Calculated properties

Within PBE, the (100) surface plane of Mo3W2 [C2/m, No. 12] (3.5 Å thick layer) is found to have a workfunction of 4.25 eV.